rev-vdW-DF2 predicts that CH3N(CH2)CH3 on the mixed aluminum/iridium-terminated IrAl (110) surface has a smallest bond length between C of the adsorbate and Ir of the surface of 2.16 Å, a smallest bond length between N of the adsorbate and Al of the surface of 2.07 Å and a longest carbon-nitrogen bond length in the adsorbate of 1.52 Å.

BEEF-vdW on rescaled rev-vdW-DF2 geometries predicts that Si occupying a single Ir vacancy 0.6 Å below the IrSi(011) surface with Si termination (silicon atom shifts off its nominal site on relaxing, crystal axes b < a < c) (remark: the same calculation in rev-vdW-DF2 missed its lab check on pure metals; metastable, as the impurity lies lower away from the site) has an E_sub (Si replacing Ir, solid Si and Ir as references) of 1.01 eV.

B2GP-PLYP-D3(BJ)//ωB97X-D3(BJ) gives the loss of OH from SnCl(OH) to give SnCl in the gas phase (remark: not checked against measurements) a bond dissociation energy at 0 K of 4.00 eV.

DFT (r2SCAN) predicts that interstitial H in amorphous Ga-Zn oxide (Ga:Zn = 1:1) (162-atom sample no. 1) (remark: a learned potential made the glass; not checked against measurements; the RPA puts such levels lower in energy) has a depth of the (+1/-1) level below the conduction band edge with each charge state at its most stable site and only the hydride counted at -1 of -0.36 eV and a depth of the thermodynamic transition level ε(+1/-1) below the CBM, using the most stable site for each charge of -0.36 eV.

B2GP-PLYP-D3(BJ)//ωB97X-D3(BJ) gives gas-phase negative ion formation via e⁻ + SiH(NH2) → Si(NH2)⁻ + H (remark: not checked against measurements; a ground state's spin is unsure) a reaction threshold energy from thermochemistry at 0 K of 3.16 eV.

transition-state theory on optB88-vdW//r²SCAN+rVV10 predicts that tricarbonyl(trimethylenemethane)ruthenium adsorbed on a full inhibitor layer of ethanol (bound by EtOH + OH* → C2H5O* + H2O; 5.4 per nm²), less one molecule per cell, on amorphous Al2O3 with 7.2×10¹⁴ OH/cm² (surface cell area 1.11 nm², p = 10 Pa) (remark: not checked against measurements; one patch of a glass that a learned potential made; the slab has a lower form; with estimated vibrations) has a common logarithm of the fraction of sites occupied by the intact molecule at equilibrium at 250 °C, disregarding reactions of -5.4.

ωB97X-D3(BJ) predicts that gaseous NBr2⁺ (singlet, cation of: nitrogen dibromide) has a N–Br interatomic distance (central atom to ligand) of 1.747 Å and a bromine–nitrogen–bromine angle of 118 degrees.

transition-state theory on RPBE//r²SCAN+rVV10 gives the reaction O-H* + ZnCl2 → O-ZnCl* + HCl (first ligand exchange) on hydroxylated β-Ga2O3(010) with 5.8 terminal and 5.8 bridging OH/nm² (surface cell area 1.37 nm²) (remark: r2SCAN+rVV10 missed its lab check on barriers; a higher saddle may lie on the way; a lower path may exist; the saddle covers only a later part of the step) a log10 of the number of barrier crossings per second per free site from the gas at 1 Torr, 400 °C of -5.4.

DFT (PBEsol) gives anatase TiO2:Ca,Ta (1 Ca and 2 Ta at Ti sites, 8-formula-unit cell) (relaxed to zero stress, lowest-energy configuration sampled) (remark: the same calculation in r2SCAN+rVV10 missed its lab check; these methods wrongly put other TiO2 phases below rutile) a ΔE vs. rutile of -61.3 meV per formula unit.

DFT (PBEsol) gives t-phase Hf0.5Zr0.5O2 (P42/nmc) with 6.25% Sc (cation-site basis) and 1.56% compensating O vacancies (O-site basis) (Hf15Zr15Sc2O63 SQS supercell, one configuration, matched to the polar phase's (001) plane at -3% biaxial strain, own lowest-energy orientation) (remark: not checked against measurements) a smallest of the three pseudocubic lattice parameters of 4.883 Å, a second-longest pseudocubic lattice parameter of 5.076 Å and a longest pseudocubic axis of 5.194 Å.

harmonic transition-state theory on rev-vdW-DF2 predicts that H* + TiF4* → HF* + TiF3* on Si-terminated C54-structured TiSi2(111) (remark: this method missed its lab check on barriers; the saddle is only one stage's, and another may be higher; DFT didn't follow the whole path) has a log₁₀(k1/s⁻¹), forward step, per site with θ = 1 for each adsorbed reactant, T = 200 °C of -2.7, a log₁₀(k1/s⁻¹), forward step, per site with θ = 1 for each adsorbed reactant, T = 300 °C of -0.1, a log₁₀(k1/s⁻¹), forward step, per site with θ = 1 for each adsorbed reactant, T = 400 °C of 1.8 and a log10 kb (s⁻¹ per site, unit coverages) at 300 °C of 8.0.

r²SCAN+rVV10 predicts that the etch step HF(g) → F (on 1 Ti) + H (on 1 O) (HF splitting its H-F bond, starting over Ti and O) on fluorinated anatase TiO2(001), with 4.7 terminal F per nm² (surface unit cell of 1.28 nm²) has a zero-point energy contribution to the activation energy from the adsorbed state of -0.07 eV, a ZPE correction to ETS (referenced to separated reactants) of 0.00 eV, a zero-point energy change upon adsorption prior to reaction of 0.06 eV and a change in zero-point energy from the separated reactants to the product of 0.08 eV.

PW6B95-D3(BJ)//ωB97X-D3(BJ) gives the gas-phase silylation TiF4 + Si2H6 → Ti(SiH3)F3 + SiH3F (remark: not checked against measurements) a 298 K reaction enthalpy of 64.0 kJ mol⁻¹.

DFT (r2SCAN) predicts that polar orthorhombic ZrO2 with Ce substituting for 6.25% of the cations (film orientation (001), biaxial strain -3%, one Zr30Ce2O64 SQS, switching path: uniform, via tetragonal) (remark: the same calculation in r2SCAN+rVV10 missed its lab check; real films switch at far lower fields) has an intrinsic switching field from the maximum slope of the energy path, forward of 9.4 MV/cm and an intrinsic coercive field from max. dE/dP along the path, backward switching of 9.1 MV/cm.

DFT (r2SCAN) gives an O atom (bonded to 3 In; 2.83 Å from the defect) at interstitial H (charge -1; as a hydroxyl; nearest metals Zn at 2.5 Å, In at 2.6 Å, In at 2.7 Å, In at 3.4 Å and In at 3.6 Å) in amorphous In-Ga-Zn-O (In:Ga:Zn = 10:1:1) (remark: not checked against measurements; a learned potential made the glass; it may ionize in a larger cell; metals trap two of the electrons, and in HSE06 such forms are almost never as stable as charge +1; includes a lasting rearrangement of the glass; without the cell's charged background, about 0.2 eV higher per unit of positive charge; with the core hole its sign may differ) an initial-state O 1s core-level binding energy shift relative to the O average in the defect-free film of 0.09 eV and an O 1s binding energy shift without final-state effects, relative to the same atom in the absence of the defect of -0.11 eV.

optB88-vdW//r²SCAN+rVV10 gives the reaction Ru(EtCp)* + H2 → RuH(EtCp)* + H* (with that H on an atom that held the fragment) on a-HfO2 with chemisorbed Ru(EtCp) (OH: 6.7 nm⁻², bound through O, formed from Ru(EtCp)2 + O-H* with EtCpH released) (1.19 nm² surface unit cell) (remark: not checked against measurements; one patch of a glass that a learned potential made; the reference surface relaxed to a lower form) a transition-state level, with the zero of energy at the separated reactants of 0.62 eV and an E(adsorbed products) − E(separated reactants) of 0.59 eV.

harmonic transition-state theory on r²SCAN+rVV10//rev-vdW-DF2 gives the reaction SiHBr2* → SiBr2* + H* on Si-terminated ZrSi2(021) (axes c < a < b) (remark: the same calculation in rev-vdW-DF2 missed its lab check on barriers) a log10 of the forward rate coefficient in s⁻¹ at 200 °C of 9.6, a log10 of the forward rate coefficient in s⁻¹ at 300 °C of 10.3, a log10 of the forward rate coefficient in s⁻¹ at 400 °C of 10.7 and a log10 kb (s⁻¹ per site, unit coverages) at 300 °C of 5.4.

r²SCAN+rVV10//rev-vdW-DF2 predicts that the reaction RuO4* → RuO3* + O* on Al-terminated RuAl(100) precovered with 16.7 O per nm² (1.07 nm² surface supercell) (remark: the same calculation in rev-vdW-DF2 missed its lab check on clean surfaces' barriers; the surface itself rearranges; the layer rearranges into a lower form than its reference; an adsorbed state may be short-lived; the layer has a lower arrangement that the search missed; may include the slab's own magnetism; a reactant or product has no intact minimum) has an activation barrier for the back reaction starting from separately adsorbed products of 2.83 eV.

LAK + a wind-force scattering model gives the migration of a substitutional Ag impurity atom into a neighboring V_Rh in Rh [Fm-3m, cubic] (d = 2.69 Å, Δ(x, y, z) = (0, 0.5, 0.5) in fractional coordinates) (remark: the same calculation in r2SCAN missed its lab check; the calculated sign isn't robust; its sign is often wrong in transition metals) a K (= Z*w·ρ, j ∥ jump direction, negative along the electron flow) of 1 micro-ohm cm.

r²SCAN+rVV10 gives Si_As in monoclinic As2Se3 (4e site, 3-fold Se coordination, ⟨d⟩ = 2.42 Å) a Si–Se nearest-neighbour bond length for charge +1 of 2.26 Å, an off-centre displacement of the Si atom at charge +1 of 0.55 Å, a Si–Se nearest-neighbour bond length for charge 0 of 2.31 Å and an off-centre displacement of the Si atom at charge 0 of 0.32 Å.

r²SCAN+rVV10 predicts that SiMe3(NMe2) adsorbed on 4H-SiC(0001), with one OH on each top Si atom (non-dissociative adsorption, θ = 1.02 nm⁻²) (remark: not checked against measurements; an idealized termination) has an Ead (negative values indicate attraction to the surface) of -0.64 eV.

HISS gives an N dangling bond (backed by two Si) near the interface of nitrided SiO2 on Si(110) (0.3 Å into the amorphous SiO2 from interface 2, total charge +1, reaction: among the atoms of N-H + H on an anion, a step that breaks Si-Si, Si-H, Si-H and N-H and forms Si-N, Si-Si and H-H) (remark: one path at one site in one model; not checked against measurements) an energy of the final state relative to the initial state of 0.45 eV.

RPBE-D3//r²SCAN+rVV10 predicts that AlMe2(OiPr) adsorbed on hydroxylated monoclinic ZrO2(-111), with 4.5 bridging OH per nm² (coverage 0.75 per nm², intact) (remark: not checked against measurements; counts from the monomer, though the vapour can be largely dimers; a bond of the surface opens) has an Ead (negative values indicate attraction to the surface) of -2.68 eV.

DFT (PBEsol) predicts that Sc-doped anatase TiO2 with 2 Sc substituting for Ti and 1 oxygen vacancy per 8 formula units (most stable configuration found, cell and ions fully relaxed, P1 symmetry, ideal anatase axes (a ≤ b), single-domain response at fixed strain, T = 0 K) (remark: the same calculation in r2SCAN+rVV10 missed its lab check; the anatase cell is probably only metastable; the anatase cell is partly reconstructed) has a directionally averaged static relative permittivity εr of 20.6, a zero-frequency relative permittivity along a of 16.8, a b-axis static dielectric constant of 23.2 and a c-axis static κ of 21.9.